DFT results

| crystal | space group | theory | result |
|---|---|---|---|
| RbTaSCl4 | C2, no. 5 | DFT-LDA | E_form -1.65 eV atom⁻¹ |
| CoRhSi4 | I422, no. 97 | SevenNet-l3i5 (machine-learned potential) | maximum zone-centre vibrational frequency of the computational cell 362.9 1/cm; ΔH_mix relative to CoSi2 (I4/mcm) and RhSi2 (I4/mcm) 30.07 meV/atom |